Calculated properties

Task: estimate the r²SCAN+rVV10 result for monoclinic Nb3Rh7 in C2/m.
Answer: formation energy per atom -0.5 eV/atom